r2SCAN gives Ti2V3C4 (C2/m) a shortest C–neighbor distance in the first coordination shell of 1.970 Å and a largest C–ligand distance in the first coordination shell of 2.147 Å.
r2SCAN predicts that Ge₃Si₆C (#8) has a shortest C–neighbor distance in the first coordination shell of 2.014 Å and a largest C–ligand distance in the first coordination shell of 2.169 Å.
r2SCAN+D3(BJ) predicts that CB₄Cl₆O (#160) (remark: doubtful: two programs disagree under rVV10) has a shortest C–neighbor distance in the first coordination shell of 1.129 Å and a largest C–ligand distance in the first coordination shell of 1.129 Å.
r2SCAN predicts that Mo₆B₃C (#38) (-1.5% biaxial strain in the (001) plane, other dimensions held) (remark: doubtful: two programs disagree under PBEsol) has a shortest C–neighbor distance in the first coordination shell of 2.021 Å.